r2SCAN+D4 gives tetragonal WOS₂ in P42₁2 a ΔEf of -1.1 eV atom⁻¹.